Computed values

Compound  Symmetry  Case  Method  Remark  Result
CdMg₂O₄Zn  Cmmm, #65  -  GGA-PBEsol  doubtful  hole mass (harmonic mean over directions) 0.678 m_e
GeSb₃Se₆  P1, #1  In-on-Sb substitution (In_Sb) (site 2 of 3), 1 in 9  rVV10  doubtful: the cells may differ in a second way, such as a distortion that only some of them made, so their differences needn't come from the stated change  substitution energy -0.6 eV
AuCu3Sn4  P-3m1  (10-10) surface, 3.6 Å film  GGA-PBEsol  -  surface energy 0.7 J/m²
I₆IrLi₂  P-31m, #162  -  vdW-DF2  -  volume 35 Å³ per atom
Hf₂MgPd₉  P4/mmm, #123  Li-on-Pd substitution (Li_Pd) (site 2 of 4), 1 in 18  r²SCAN+SOC  -  density of states within about 0.4 eV of the Fermi level 0.337 states/eV per atom
HfMgO₅Ti  Cmc2₁, #36  -  r²SCAN  -  median energy of the optical transitions 8.110 eV
Pt3Si  C2/m  -  PET-OMat-S (machine-learned potential)  -  volume 15 Å³ per atom
GeInSbTe₄  R3m, #160  neutral vacant Sb site (Va_Sb), 28-atom cell, from the pure elements  r²SCAN+rVV10  -  formation energy 1.5 eV
AsLi (010)  P2₁/c, #14  10.5 Å film  WC  -  work function 4.2 eV
Cs₂Ni₃S₄ (110)  Fmmm, #69  5.0 Å film  r²SCAN  -  mean distance to the nearest neighbour 2.410 Å; distance between the film's outermost nuclei 4.829 Å; shortest distance between two atoms 2.077 Å
Al₃As₆BGa₂  Cm, #8  neutral vacant B site (Va_B), 72-atom cell, from the pure elements  PET-OMat-S (machine-learned potential)  -  formation energy 0.7 eV
Al₃Ca₃Ge₂Pd (10-10)  P-62m, #189  18.0 Å film  TASK  -  work function 2.5 eV
Mg2AuAg  Fm-3m  Cd substituting for Au, 1 in 16  HSE  -  density of states within about 0.4 eV of the Fermi level 0.249 states/eV per atom
CaGe₄In₂Ir₄ (001)  I-42m, #121  13.1 Å film  vdW-DF3-opt1  -  work function 5.0 eV
Ag₂Ba₄Pt  P-1, #2  neutral antisite Ag on the Pt sublattice (Ag_Pt), 35-atom cell, from the pure elements  r²SCAN  -  formation energy 1.7 eV
CrMo₅N₈W₂  P3m1, #156  -  rMS-RPBEl  -  density of states within about 0.4 eV of the Fermi level 0.464 states/eV per atom
Al₇As₅P₂  Imm2, #44  Si-on-As substitution (Si_As) (site 3 of 3), 1 in 10  GGA-PBEsol  doubtful: it relaxed to a cell whose proportions differ from the given one's by over 8%  substitution energy 2.1 eV
AsO₈Sc₂V  I-4m2, #119  -  mBEEF  -  volume 12 Å³ per atom
ordered Hf₀.₅Zr₀.₅Cr₂  F-43m, #216  -  WC  -  density of states within about 0.4 eV of the Fermi level 0.808 states/eV per atom
AuNb₃ (110)  P4/mmm, #123  7.1 Å film  optB88-vdW  -  density of states within about 0.2 eV of the Fermi level 0.960 states/eV per atom
HfSi₄TiW₂  Pm, #6  Sb-on-Si substitution (Sb_Si) (site 1 of 4), 1 in 16  AM05  doubtful: it includes the strain energy of another functional's geometry  substitution energy 2.4 eV
CaNiGe  P4/nmm  Ga substituting for Ge, 1 in 8  GGA-PBEsol  -  density of states within about 0.4 eV of the Fermi level 0.735 states/eV per atom
β-Cr₂N (10-10)  P-31m, #162  4.1 Å film  HSE12s  doubtful: the cells may be in different spin or electronic states, so their differences needn't come from the stated change  density of states within about 0.2 eV of the Fermi level 0.696 states/eV per atom
Pb₃Se₂SnTe₂  P1, #1  Bi-on-Te substitution (Bi_Te) (next to 4 Pb and 2 Sn), 1 in 8  DFT-LDA  doubtful: it includes the strain energy of another functional's geometry  substitution energy 1.2 eV
BrCa₂FeO₃  P4/nmm, #129  2D sheet, 2 layers  rVV10  not the ground state  cleavage energy 0.4 J/m²
SnGe5C2  Cm  Al substituting for C (next to 2 Ge and 2 Sn), 1 in 8  GGA-PBEsol  doubtful: it relaxed to a cell whose proportions differ from the given one's by over 8%  substitution energy 0.0 eV
Ca2BN2F  Pnma  (001) surface, 5.0 Å film  r²SCAN+D4  -  surface energy 1.4 J/m²
Sc4PdAg3  P4/mmm  (110) surface, 7.1 Å film  r²SCAN  -  mean distance to the nearest neighbour 2.829 Å; distance between the film's outermost nuclei 4.832 Å; shortest distance between two atoms 2.655 Å
Co₂Cr₂NbV₃  I4mm, #107  -  r²SCAN+rVV10  doubtful  net magnetic moment 0.3 μB per atom
Pt5Cu  C2/m  (100) surface, 17.4 Å film  GGA-PBEsol  -  surface energy 2.1 J/m²
O₅Ti₄  I4/m, #87  Ag-on-Ti substitution (Ag_Ti), 1 in 16  r²SCAN+SOC  -  density of states within about 0.4 eV of the Fermi level 0.344 states/eV per atom
MgSc3Fe2  P4/mmm  (101) surface, 11.9 Å film  DFT-LDA  doubtful  work function 3.6 eV